{"formula": "InGa2Al2Sb5", "sg": "Cm", "xc": "DFT (PBEsol)", "mean electron mass [electron masses]": 0.03}
{"formula": "rhombohedral LiAlPb2O6", "sg": "No. 146", "xc": "DFT (PBEsol)", "remark": "doubtful", "mean electronic relative permittivity": 6.056, "long-wavelength refractive index (mean over directions)": 2.461}
{"formula": "Pt3PdSi2", "sg": "C222", "xc": "AM05", "volume [Å³ per atom]": 15.1}
{"formula": "tetragonal CdSnSe2", "sg": "No. 123", "xc": "r2SCAN meta-GGA", "remark": "without LO-TO splitting", "top optical phonon [cm⁻¹]": 122}
{"formula": "orthorhombic WMoIrCo", "sg": "No. 47", "xc": "SevenNet-l3i5 (machine-learned potential)", "volume [Å³ per atom]": 14.3}
{"formula": "monoclinic BiSbGeO5", "sg": "No. 8", "xc": "DFT (PBEsol)", "shear modulus (Hill average) [GPa]": 39.28, "Young's modulus (Hill average) [GPa]": 97.32, "highest zone-centre vibration of the computed cell [cm⁻¹]": 839.1, "energy of mixing from Bi2GeO5 and Sb2GeO5 in the Cmc21 structure [meV/atom]": 4.333, "Poisson's ratio (Hill average)": 0.239, "longitudinal speed of sound in a polycrystal [km/s]": 4.044}
{"formula": "tetragonal MoGaSb", "sg": "No. 107", "xc": "DFT (PBEsol)", "energy of formation [eV per atom]": -0.09}
{"formula": "orthorhombic Na4BrCl3", "sg": "No. 38", "xc": "DFT (PBEsol)", "energy of formation [eV per atom]": -1.71}
{"formula": "rhombohedral YZnPO", "sg": "No. 166", "xc": "r2SCAN+D3(BJ)", "volume [Å³ per atom]": 16.2}
{"formula": "tetragonal Ti3BC3", "sg": "No. 123", "xc": "DFT (PBEsol)", "elastic constant C33 [GPa]": 581.8, "elastic constant C44 [GPa]": 125.4, "Poisson's ratio (Hill average)": 0.218, "longitudinal speed of sound in a polycrystal [km/s]": 9.778, "transverse speed of sound in a polycrystal [km/s]": 5.870, "elastic Debye temperature [K]": 906.4}
{"formula": "rhombohedral CaHgSe2", "sg": "No. 166", "xc": "DD-PBE0", "calculated band gap [eV]": 1.04}
{"formula": "NaGaO2", "sg": "I-42d", "xc": "RS-DDH", "calculated band gap [eV]": 5.96}
{"formula": "tetragonal TiHfGa6", "sg": "No. 123", "xc": "DFT-LDA", "calculated band gap [eV]": 0.00}
{"formula": "MgCdGe4", "sg": "P2/m", "xc": "DFT-LDA", "density of states within about 0.4 eV of the Fermi level [states/eV per atom]": 0.279, "energy of mixing from MgGe2 and CdGe2 in the R-3m structure [meV/atom]": 4.540}
{"formula": "rhombohedral CsRb2Mg3H9", "sg": "No. 160", "xc": "r2SCAN meta-GGA", "hole mass (harmonic mean over directions) [m_e]": 1.084, "highest zone-centre vibration of the computed cell [cm⁻¹]": 1298, "energy of mixing from CsMgH3 and RbMgH3 in the R-3m structure [meV/atom]": 2.205}
{"formula": "tetragonal Mg3Y2Mn", "sg": "No. 123", "xc": "MACE-MPA-0 (machine-learned potential)", "remark": "without LO-TO splitting", "top optical phonon [cm⁻¹]": 209}